Simulation summary

| crystal | space group | theory | remark | elastic Debye temperature θD [K] |
|---|---|---|---|---|
| Ga2IrO6 | Pnnm | PBEsol | - | 461.2 |
| K3Ag3SbAs | R3m | PBEsol | - | 168.0 |
| Zn2Mg5Ca | Immm | PET-OMat-S (machine-learned potential) | doubtful: it relaxed to a cell whose proportions differ from the given one's by over 8% | 300.3 |
| ScSeS | C2/m | PBEsol | - | 319.4 |
| Fe2ScSiC | Cmcm | r²SCAN | - | 599.7 |
| Co2Sc7Se2 | Imm2 | PBEsol | - | 375.1 |
| Ni5Fe3 | Cmmm | PET-OMat-S (machine-learned potential) | - | 472.7 |
| Mn3V2PtC2 | Cm | MACE-MPA-0 (machine-learned potential) | - | 452.8 |
| BaCaCuO3 | C2/m | PBEsol | - | 415.7 |
| InTlK4Cl6 | C2/m | HSE06 | - | 176.8 |
| NiMg3O4 | Cmmm | r²SCAN | - | 845.2 |
| Ni4Ba4SiGe7 | Cm | PET-OMat-S (machine-learned potential) | - | 265.0 |